Calculated properties

When Be1 S2 Zn1 (space group P-4m2, tetragonal) ((001)-plane biaxial strain: -3%) is calculated with WC, the E(ε) − E(0) is 12.71 meV per atom and the average of the two in-plane principal stresses (tension taken as positive) is -4.117 GPa.
We ran rigid-ion Morse (force field) on rutile GeO2 (space group P42/mnm, tetragonal) ((110)-plane biaxial strain: +2%) and found that its E(ε) − E(0) is 14.06 meV per atom and its average of the two in-plane principal stresses (tension taken as positive) is 11.56 GPa.
When Al2 As1 In3 Sb4 (space group R3m, rhombohedral) ((0001)-plane biaxial strain: -1.5%) is calculated with r2SCAN, the E(ε) − E(0) is 4.899 meV per atom and the average of the two in-plane principal stresses (tension taken as positive) is -1.701 GPa.
We ran PBEsol0+SOC on Ga2 In3 P3 Sb2 (space group R3m, rhombohedral) (uniaxial [1-100] strain of +1%) and found that its E(ε) − E(0) is 1.036 meV per atom and its applied uniaxial stress (σ > 0 for tension) is 1.158 GPa.
When chalcopyrite CuGaS2 (uniaxial [110] strain of -1%) is calculated with r2SCAN, the E(ε) − E(0) is 0.629 meV per atom and the applied uniaxial stress (σ > 0 for tension) is -1.086 GPa.
We ran PBEsol on B2 Ca1 Hf1 O6 (space group R-3c, rhombohedral) ((0001)-plane biaxial strain: -2.4%) and found that its E(ε) − E(0) is 10.31 meV per atom and its average of the two in-plane principal stresses (tension taken as positive) is -6.179 GPa.
We ran HSE06 on Hf2 S1 (space group P63/mmc, hexagonal) (uniaxial [11-20] strain of -1.2%) and found that its E(ε) − E(0) is 1.737 meV per atom and its applied uniaxial stress (σ > 0 for tension) is -2.384 GPa.
We ran MACE-MPA-0 (machine-learned potential) on In2 Mg1 O6 Zn2 (space group R3m, rhombohedral) ((11-20)-plane biaxial strain: -1%) and found that its E(ε) − E(0) is 1.351 meV per atom and its average of the two in-plane principal stresses (tension taken as positive) is -1.621 GPa.
We ran r2SCAN+rVV10 on Co4 Ge4 Nb1 Ta3 (space group P-43m, cubic) (uniaxial [110] strain of +0.5%) and found that its E(ε) − E(0) is 0.344 meV per atom and its applied uniaxial stress (σ > 0 for tension) is 1.463 GPa.
When Al2 Mn1 V1 (space group F-43m, cubic) (uniaxial [110] strain of -3%) is calculated with PBEsol, the E(ε) − E(0) is 6.154 meV per atom and the applied uniaxial stress (σ > 0 for tension) is -5.062 GPa.
When anti-ThCr2Si2-type Gd2BiO2 (under biaxial strain of +2% in the (001) plane, other dimensions fixed) is calculated with CHGNet 0.3.0 (machine-learned potential), the E(ε) − E(0) is 7.836 meV per atom and the average of the two in-plane principal stresses (tension taken as positive) is 2.852 GPa.
When Al3 N2 P1 (space group P3m1, trigonal) (+1.5% shear deformation between [0001] and [11-20]) is calculated with SevenNet-0 (machine-learned potential), the E(ε) − E(0) is 0.443 meV per atom and the shear stress τ is 0.721 GPa.
When Hf2 Nb1 S12 V5 (space group P1, triclinic) (under biaxial strain of +3.6% in the (001) plane, other dimensions fixed) is calculated with r2SCAN, the E(ε) − E(0) is 20.32 meV per atom and the average of the two in-plane principal stresses (tension taken as positive) is 4.027 GPa.
We ran r2SCAN on Al1 Ge2 Sb1 (space group I-42d, tetragonal) ((001)-plane biaxial strain: -0.8%) and found that its E(ε) − E(0) is 1.110 meV per atom and its average of the two in-plane principal stresses (tension taken as positive) is -0.850 GPa.
When Cu2ZnGeTe3S (space group Cm) (+3.6% uniaxial strain along [010]) is calculated with r2SCAN, the E(ε) − E(0) is 7.488 meV per atom and the applied uniaxial stress (σ > 0 for tension) is 2.641 GPa.
We ran vdW-DF2 on hexagonal close-packed Al (uniaxial [0001] strain of -1.6%) (remark: doubtful) and found that its E(ε) − E(0) is 0.566 meV per atom.